formula, symmetry, theory, volume per atom [Å3/atom]
RhPt2Ga2, P-3m1, r2SCAN, 15
Zr2TiSe3Te3, Cm, rev-vdW-DF2, 26